Task: estimate the r2SCAN result for VTiScN₃ (space group P3m1).
Answer: maximum on-site magnetic moment 1.36 μ_B, μ_0M_s 0.00 T, absolute spin polarisation at the Fermi level 0.00 % and magnetic energy difference ΔE = E_other − EFM (lowest-energy other order) -199 meV per magnetic atom

Q: What does HSE06 give for pyrolusite (manganese dioxide)?
A: The computed direct band gap is 2.20 eV and the theoretical density is 5.30 g/cm3.
When MnO2 (P42/mnm) is measured, the band gap is 0.26 eV (β) and the density is 5.03 g/cm³ (pyrolusite, 298 K).

Q: What does r²SCAN+rVV10 give for Pd2Au2MoTe5 (space group P-1)?
A: The theoretical density is 9.48 g/cm3, the energy relative to the most stable decomposition products is 48 meV/atom, the E_coh is 3.73 eV per atom and the density of states at the Fermi energy is 0.30 per eV per atom.

Task: estimate the r²SCAN+U+rVV10 result for VSbO₄Se (space group P2₁).
Answer: theoretical density 5.42 g/cm3 and energy relative to the most stable decomposition products 53 meV/atom

Task: estimate the r²SCAN+U result for Fe₂LaSrHO₅ (space group P4/mmm).
Answer: K0 153 GPa

Task: estimate the r²SCAN+U result for the (100) surface of Mo2O3 (space group Pbcn).
Answer: ionisation energy 4.1 eV

Task: estimate the r2SCAN result for monoclinic indium vanadate (space group C2/m).
Answer: computed VBM–CBM gap 3.3 eV

Task: estimate the r2SCAN result for WCu₂O₆ (space group P4₂/mnm) (spin-paired calculation).
Answer: theoretical density 7.30 g/cm3, E_coh 4.86 eV per atom and density of states at the Fermi energy 0.17 per eV per atom

Task: estimate the r²SCAN+rVV10 result for the (101) facet of InRbO₂ (space group I4̄2d).
Answer: surface energy 0.9 J m-2

Q: What does r2SCAN give for the (331) facet of L21 AlTaFe₂ (spin-paired calculation)?
A: The surface energy is 3.6 J m-2.

Task: estimate the r2SCAN result for Os₂ScBC₂ (space group P6₃/mmc).
Answer: formation energy per atom -0.1 eV per atom

Task: estimate the r2SCAN result for SrCu2Sn2Bi4 (space group P3m1).
Answer: formation energy per atom 0.0 eV per atom